Computed values

We ran GFN1-xTB (tight binding) on Cu₄CdHgBr₈ in Amm2 and found that its average volume per atom is 28.0 A^3/atom.